Cl on O's site in amorphous InGaZnO4, at an O site originally bonded to Ga at 1.83 Å, In at 2.11 Å, In at 2.18 Å, In at 2.27 Å / HSE06 (relaxed in HSE06) (remark: a learned potential made the glass; not checked against measurements; one site in one model; the ion has left its site, so it's more like an interstitial near a neutral vacancy; includes a lasting rearrangement of the glass; a lower form of another sort isn't counted) / transition level ε(+/-) measured down from the CBM 0.29 eV